## substitutional Br at a site 4.5 Å below the Pd(111) surface
rev-vdW-DF2 results
height of Br relative to the top atomic plane of the clean surface: -4.42 Å
off-site displacement of Br: 0.09 Å
distance from the bromine atom to its nearest palladium neighbor: 2.76 Å
AIM atomic charge q_Br: -0.06 e
largest shift in a host atom's position: 0.09 Å